the learned potential PET-MAD (on structures that it relaxed and DFT didn't) predicts that Ag3ICl2 in Cmcm (ion: Ag, by: vacancy) has an Ag vacancy migration barrier from a machine-learned potential of 0.01 eV and a 3D percolation barrier for silver vacancy hopping, computed with a machine-learning force field (MLFF) of 0.24 eV.
the learned potential PET-MAD (on structures that it relaxed and DFT didn't) gives Ag₂SnCl₆ (silver tin chloride) in P3̄1m, trigonal (ion: Ag, by: vacancy) an Ag vacancy migration barrier from a machine-learned potential of 0.15 eV and a 3D percolation barrier for silver vacancy hopping, computed with a machine-learning force field (MLFF) of 0.45 eV.